## (10-10) Pd2Co3Fe surface in P-3m1, #164, 4.5 Å film
PET-OMat-S (machine-learned potential) results
surface energy: 1.77 J/m2

## copper germanide (Cu3Ge) in P63/mmc, #194, lithium dopant on a copper site (LiCu), 1 in 18
AM05 results
density of states within about 0.4 eV of the Fermi level: 0.265 states/eV per atom